Calculated properties

sudovikovite (platinum diselenide) | rMS-RPBEl | calculated E$_{g}$ 0.00 eV; vs measured: PtSe2 (1T, P-3m1): band gap 0.62 eV (film, bilayer, scanning tunneling spectroscopy)
In$_{2}$Ga$_{2}$Te$_{5}$S [Cm, no. 8] | rev-vdW-DF2 (remark: doubtful: the gap is so narrow that the bands may be crossed or inverted) | calculated E$_{g}$ 0.12 eV
Ga$_{2}$AlN$_{2}$P [Imm2, no. 44] | PBEsol (remark: doubtful: the gap is so narrow that the bands may be crossed or inverted) | calculated E$_{g}$ 0.07 eV
Mg4GaSn [P4/mmm], (101) surface, 3.8 Å film | HSE06 | calculated E$_{g}$ 0.00 eV
ScNiSn [P-62m, no. 189], (10-10)-oriented surface, 6.2 Å thick | BEEF-vdW | calculated E$_{g}$ 0.00 eV
TiTaNbMo5 [Immm] | PBEsol | calculated E$_{g}$ 0.00 eV
Rh$_{3}$Pt [P6$_{3}$/mmc, no. 194], (0001)-oriented surface, 4.4 Å thick | r²SCAN+SOC | calculated E$_{g}$ 0.00 eV
Sc$_{2}$S$_{2}$Te [Cm, no. 8] | HSE06 | calculated E$_{g}$ 0.68 eV
TiTa2Nb2 [C2/m], (110) surface, 13.0 Å film | HISS | calculated E$_{g}$ 0.00 eV
SrPdP [P6$_{3}$/mmc, no. 194], (11-20)-oriented surface, 4.1 Å thick | TM | calculated E$_{g}$ 0.00 eV
SrCa2V2O8 [C2/m] | PBEsol | calculated E$_{g}$ 3.43 eV
Ru3PtGa4 [R-3m] | HSE06 | calculated E$_{g}$ 0.00 eV